Calculated properties

formula	case	functional	remark	result
COOH(a) → CO2(a) + H(a) on the Si-terminated (111) face of NiSi2	-	harmonic transition-state theory on rev-vdW-DF2	this method missed its lab check on barriers	base-10 logarithm of the forward reaction rate constant in s⁻¹ at 200 °C 4.6; base-10 logarithm of the forward reaction rate constant in s⁻¹ at 300 °C 5.8; base-10 logarithm of the forward reaction rate constant in s⁻¹ at 400 °C 6.6; log10 of the reverse rate coefficient in s⁻¹ per surface site at 300 °C, for unit coverages of the reacting species 4.1
cyclo[CH2CH2CH2CHCH2CH2CHCH]* → cod* + H* on Ir(111)	cod: 1,5-cyclooctadiene	harmonic transition-state theory on optB88-vdW//rev-vdW-DF2	the same calculation in rev-vdW-DF2 missed its lab check on barriers	base-10 logarithm of the forward reaction rate constant in s⁻¹ at 200 °C 4.8; base-10 logarithm of the forward reaction rate constant in s⁻¹ at 300 °C 6.4; base-10 logarithm of the forward reaction rate constant in s⁻¹ at 400 °C 7.5; log10 of the reverse rate coefficient in s⁻¹ per surface site at 300 °C, for unit coverages of the reacting species 5.2
reaction Mo(C6H6)2* → Mo(cyclo[CCHCHCHCHCH])(C6H6)* + H* on Mo(111)	-	harmonic transition-state theory on RPBE//rev-vdW-DF2	the reactant is unbound in this method, so this means little	base-10 logarithm of the forward reaction rate constant in s⁻¹ at 200 °C 8.0; base-10 logarithm of the forward reaction rate constant in s⁻¹ at 300 °C 9.0; base-10 logarithm of the forward reaction rate constant in s⁻¹ at 400 °C 9.7
step with initial state cyclo[CCHCHCHCHCH]* and final state CHCHCHCCHCH* on Ru (10-11)	-	harmonic transition-state theory on r2SCAN+rVV10//rev-vdW-DF2	the same calculation in rev-vdW-DF2 missed its lab check on barriers	base-10 logarithm of the forward reaction rate constant in s⁻¹ at 200 °C 2.1; base-10 logarithm of the forward reaction rate constant in s⁻¹ at 300 °C 4.1; base-10 logarithm of the forward reaction rate constant in s⁻¹ at 400 °C 5.4; log10(k_rev/s⁻¹) at 300 °C 1.9
the reaction cyclo[CH(SiH2)CHCHCHCH]* → cyclo[CH(SiH)CHCHCHCH]* + H* on Ni/Si-terminated NiSi(010) (axes b < a < c)	-	harmonic transition-state theory on r2SCAN+rVV10//rev-vdW-DF2	the same calculation in rev-vdW-DF2 missed its lab check on barriers	base-10 logarithm of the forward reaction rate constant in s⁻¹ at 200 °C 11.0; base-10 logarithm of the forward reaction rate constant in s⁻¹ at 300 °C 11.4; base-10 logarithm of the forward reaction rate constant in s⁻¹ at 400 °C 11.7; log10 of the reverse rate coefficient in s⁻¹ per surface site at 300 °C, for unit coverages of the reacting species 8.0
reaction Rh(C2H4)2(acac)* + O* → Rh(C2H4)2* + CH3C(O)2CHC(CH3)O* on Rh(111)	acac: acetylacetonate	harmonic transition-state theory on optB88-vdW//rev-vdW-DF2	the same calculation in rev-vdW-DF2 missed its lab check on barriers; only an estimate, as no saddle converged	lg(k_f/s⁻¹) at 200 °C, site-normalised, unit coverages -2.2; lg(k_f/s⁻¹) at 300 °C, site-normalised, unit coverages 0.7; lg(k_f/s⁻¹) at 400 °C, site-normalised, unit coverages 2.7; log10 of the reverse rate coefficient in s⁻¹ per surface site at 300 °C, for unit coverages of the reacting species 6.8
the reaction Al(C2H5)2(dmap)* → Al(C2H5)2* + dmap* on Al/Ni-terminated NiAl(110)	dmap: 1-dimethylamino-2-propoxide	harmonic transition-state theory on RPBE//rev-vdW-DF2	the reactant is unbound in this method, so this means little	base-10 logarithm of the forward reaction rate constant in s⁻¹ at 200 °C 7.4; base-10 logarithm of the forward reaction rate constant in s⁻¹ at 300 °C 8.4; base-10 logarithm of the forward reaction rate constant in s⁻¹ at 400 °C 9.2
dissociation of adsorbed HCl into adsorbed Cl and H on Al-terminated RuAl(100)	-	harmonic transition-state theory on optB88-vdW//rev-vdW-DF2	the same calculation in rev-vdW-DF2 missed its lab check on barriers; no saddle was found on the path	base-10 logarithm of the forward reaction rate constant in s⁻¹ at 200 °C 12.0; base-10 logarithm of the forward reaction rate constant in s⁻¹ at 300 °C 12.4; base-10 logarithm of the forward reaction rate constant in s⁻¹ at 400 °C 12.7; log10 of the reverse rate coefficient in s⁻¹ per surface site at 300 °C, for unit coverages of the reacting species -4.2; log10 of the reaction probability per incident gas molecule at 300 °C -0.1